ZnO (P63mc) with Zr on 6.25% of the Zn sites (2.6×10²¹ cm⁻³), periodic array of neutral dopants, at the undoped r2SCAN lattice, site symmetry 3m | r2SCAN (remark: not checked against measurements) | mean NN distance dNN of Zr: 1.985 Å | shortest nearest-neighbour bond length at the zirconium atom: 1.983 Å | max. Zr NN distance: 1.985 Å | off-site displacement of the zirconium atom: 0.16 Å | mean undoped-host bond length at the substitution site: 1.973 Å